Computed values

Calculations on tetragonal Ca1 P2 Pd4 in P4_2/mnm, No. 136 with rev-vdW-DF2 yield a calculated E_gap of 0.00 eV.